Calculated properties

GaInS2Se [Cmc2_1, no. 36], uniaxial strain ε = -0.75% along [010] by HSE06+D3(BJ) (remark: without LO-TO splitting) -> highest Γ-point phonon frequency 401 cm⁻¹
MnPtS4 [P2/m, no. 10] by rVV10 (remark: not the ground state) -> lowest optical phonon frequency at Γ (imaginary shown as negative) 109.6 cm⁻¹